First-principles data

compound; space group; system; theory; remark; result; experiment
ScCu; R-3m; -; DFT-PBE; -; "lattice constant a 4.612 Å; lattice constant c 5.653 Å; density 5.191 g/cm³; mean distance to the nearest neighbour 2.824 Å; mean distance from Cu to its 8 nearest neighbours 2.825 Å"; -
C2SiTa; P3m1, no. 156; -; DFT-PBEsol; -; "lattice constant a 3.214 Å; lattice constant c 16.32 Å"; -
Fe2NiRu; P4/mmm, no. 123; -; DFT-PBEsol; -; "lattice constant a 2.981 Å; lattice constant c 5.199 Å; density 9.756 g/cm³; mean distance to the nearest neighbour 2.445 Å; shortest distance between two atoms 2.411 Å"; -
SiGe; Imm2; under +1.2% of biaxial strain in the (110) plane; DFT-PBEsol; -; "lattice constant a 3.913 Å; lattice constant b 3.963 Å; lattice constant c 5.604 Å"; -
NbO4Ti; Cmmm, no. 65; -; DFT-PBE; -; "lattice constant a 6.683 Å; lattice constant b 6.825 Å; lattice constant c 2.984 Å; density 4.997 g/cm³; mean distance to the nearest neighbour 2.003 Å; shortest distance between two atoms 1.987 Å"; -
NiPt; R-3m, no. 166; -; DFT (LDA); -; "lattice constant a 2.664 Å; lattice constant c 12.44 Å; density 16.54 g/cm³; mean distance to the nearest neighbour 2.581 Å; shortest distance between two atoms 2.581 Å"; -
Al7Ca2Cu; Cmm2, no. 35; substitutional zinc impurity at the aluminum site (Zn(Al)) (site 5 of 5), 1 in 21; DFT-PBEsol; -; "lattice constant a 5.822 Å; lattice constant b 5.822 Å; lattice constant c 11.42 Å; mean distance from the doped site to its 5 nearest neighbours 2.585 Å; change in volume per atom -0.730 %"; -
C2HfTa; R-3m, no. 166; -; DFT-PBEsol; -; "lattice constant a 3.189 Å; lattice constant c 15.69 Å"; -
ordered Ge0.75Si0.25; Pmm2, no. 25; under -3% of biaxial strain in the (100) plane ({110} on the underlying cubic axes); DFT-PBEsol; -; "lattice constant a 3.858 Å; lattice constant b 4.035 Å; lattice constant c 5.441 Å"; -
InGaPAs; Cm; -; DFT-PBE; -; "lattice constant a 13.70 Å; lattice constant b 4.126 Å; lattice constant c 11.73 Å"; -
Al4Mg3; C2/m, no. 12; substitutional zinc impurity at the aluminum site (Zn(Al)) (next to 6 Al and 6 Mg), 8.33% Zn; DFT (LDA); doubtful: the cells may differ in a second way, such as a distortion that only some of them made, so their differences needn't come from the stated change; "lattice constant a 10.38 Å; lattice constant b 3.030 Å; lattice constant c 8.152 Å; mean distance from the doped site to its 12 nearest neighbours 2.929 Å; change in volume per atom 0.930 %"; -
Hf2N7Ti5; P-1, no. 2; -; DFT-PBEsol; -; "lattice constant a 3.045 Å; lattice constant b 6.817 Å; lattice constant c 7.462 Å"; -
WC-type tantalum carbide; P-6m2, no. 187; -; DFT-PBEsol; -; "lattice constant a 3.024 Å; lattice constant c 2.855 Å; density 14.17 g/cm³; mean distance to the nearest neighbour 2.255 Å; shortest distance between two atoms 2.255 Å"; TaC (NaCl type, Fm-3m): density = 14.5 g/cm³ (X-ray density)
InO3Sc; R3c, no. 161; -; DFT (LDA); -; "lattice constant a 5.363 Å; lattice constant c 14.30 Å; density 5.813 g/cm³; mean distance to the nearest neighbour 2.057 Å; mean distance from In to its 6 nearest neighbours 2.180 Å"; -
indium monosulfide (InS); P63/mmc, no. 194; -; r2SCAN+D3(BJ); -; "lattice constant a 3.870 Å; lattice constant c 16.32 Å; density 4.610 g/cm³; mean distance to the nearest neighbour 2.520 Å; mean spacing of the layers 8.158 Å"; InS (Pnnm): density = 5.18 g/cm³
Cu3PtSn4; P2/m, no. 10; -; DFT-PBE; -; "lattice constant a 5.219 Å; lattice constant b 4.218 Å; lattice constant c 7.191 Å; β of the conventional cell 90.12 °"; -